Simulation summary

rev-vdW-DF2 predicts that CH₃CH₂CH adsorbed on the Co(0001) surface (remark: this method missed its lab check) has a formation energy (against CH4(g) and H2(g)) of 1.89 eV. r2SCAN+rVV10//rev-vdW-DF2 predicts that RuF adsorbed on Ru(0001) (remark: the same calculation in rev-vdW-DF2 missed its lab check) has a formation energy (against Ru(s), HF(g) and H2(g)) of 0.18 eV. DD-PBE0 predicts that N occupying the oxygen site in amorphous 5:1:3 In-Ga-Zn oxide (O site with bond lengths of 1.91, 1.98 Å (O–Zn) and 2.16, 2.23 Å (O–In) before defect formation, ε_F at the CBM, μ = ½E(N₂) and ½E(O₂)) (remark: a learned potential made the glass; not checked against measurements, and a related check on crystals missed; one site in one model) has a formation energy (charge +1) of 5.78 eV and a formation energy (charge -1) of 3.47 eV. DFT (r2SCAN) gives N_O in amorphous In-Ga oxide (In:Ga = 1:5) (fourfold oxygen site, Ga–O bonds of 1.89, 1.93, 2.06 and 2.28 Å before substitution, ε_F at the CBM, ½N₂ and ½O₂ as references) (remark: a learned potential made the glass; not checked against measurements, and a related check on crystals missed; a single hole may be bound too weakly; one site in one model) a formation energy (charge 0) of 4.98 eV. optB88-vdW//rev-vdW-DF2 gives Mo((CH3)3CNH)((CH3)3CN)(NH2) adsorbed on Mo/N-terminated β-Mo2N(001) (remark: the same calculation in rev-vdW-DF2 missed its lab check; the program warned about an electronic state) a formation energy (against Mo(s), CH4(g), NH3(g) and H2(g)) of 1.89 eV. r2SCAN+rVV10//rev-vdW-DF2 gives CHCHC(O)CCHC adsorbed on Mo(110) (remark: the same calculation in rev-vdW-DF2 missed its lab check) a formation energy (against CH4(g), H2O(g) and H2(g)) of 5.27 eV. HSE06 (relaxed in HSE06) predicts that Cl occupying the oxygen site in amorphous 5:1:6 In-Ga-Zn oxide (mean across sites, E_F at CBM, reservoirs ½Cl₂ and ½O₂) (remark: a learned potential made the glass; not checked against measurements; the sites that gave a value needn't be typical; some sites trap no further electrons; some of its traps are shallow in r2SCAN, and may ionise in a larger cell) has a formation energy (charge -1) of 3.26 eV. HISS predicts that interstitial oxygen in amorphous indium gallium zinc oxide (In:Ga:Zn = 2:3:1) (at a site where it rests at charge 0 as a peroxide ion, with O bonded to Ga at 1.93 Å, In at 2.18 Å, In at 2.41 Å, and O bonded to Ga at 2.04 Å, Ga at 2.25 Å, Fermi level at the conduction band minimum, against ½O2) (remark: a learned potential made the glass; not checked against measurements, and a related check on crystals missed; a single hole may be bound too weakly; one site in one model) has a formation energy (charge -1) of -0.17 eV.